Computed values

Q: What does rev-vdW-DF2//r²SCAN+rVV10 give for the reaction [CHO2]* + Ru(EtCp)2 → EtCp* + [CHO2]Ru(EtCp) (Ru(EtCp)2 = bis(ethylcyclopentadienyl)ruthenium) at a full inhibitor layer of HCOOH (bound by HCOOH + OH* → CHO2* + H2O; 1.4 per nm²), less one molecule per cell, on methylated amorphous SiO2 with 2.8 Si-CH3/nm² and 1.4 OH/nm² (model of SiOCH) (1.45 nm² cell) (remark: not checked against measurements; one patch of a glass that a learned potential made; the slab may have a lower form)?
A: The adsorbed-product state energy with respect to the isolated reactants is 1.75 eV and the reaction energy to the fully separated products, referenced to the separated reactants is 2.88 eV.

Task: estimate the DFT-r2SCAN result for Ce-doped monoclinic ZrO2 (P21/c) with 12.5% of cation sites substituted (clamped to the polar phase's (001) plane at +2% biaxial strain, in its own lowest orientation, one quasi-random Zr28Ce4O64 cell) (remark: not checked against measurements).
Answer: average low-frequency dielectric constant at constant strain 21.9, static relative permittivity perpendicular to the film, strain fixed, long and twofold axes in-plane 24.3, mean electronic dielectric constant 5.06, smallest principal component of the clamped static dielectric tensor 19.0, second-largest principal static permittivity at constant strain 22.3 and largest principal static relative permittivity ε^S 24.3

Q: What does DFT-r2SCAN give for the Zr_{i} defect in ZrAl3 [No. 139] (D023 structure) (remark: not checked against measurements; its lowest form is Zr on Al's site plus Al interstitial)?
A: The migration volume in the basal plane is 8.0 Å³, the Vineyard prefactor of the jump rate, basal-plane hop is 4.7 THz and the unstable-mode frequency (magnitude) at the saddle point for a jump in the ab plane is 3.1 THz.

Task: estimate the r²SCAN+rVV10 result for antipolar o-Hf0.5Zr0.5O2 (Pbca) with Ti substituted at 6.25% of the cation sites (clamped to the polar phase's (111) plane at 0% biaxial strain, in its own lowest orientation, one quasi-random Hf15Zr15Ti2O64 cell).
Answer: effective coordination of Ti atoms 6.4, d_mean(Ti), bond length 2.045 Å, effective coordination of Hf atoms 6.9, d_mean(Hf), bond length 2.136 Å, effective coordination of Zr atoms 6.8 and d_mean(Zr), bond length 2.148 Å